wurtzite GaN co-doped with Mg (8.33% of cation sites) and Si (8.33% of cation sites), (0001) film at +2% biaxial strain, one quasi-random Ga40Mg4Si4N48 cell / r2SCAN+rVV10 / mean Born effective charge of N, ⊥ c: -2.64 e / mean Z*33 of N (3 ∥ c): -2.75 e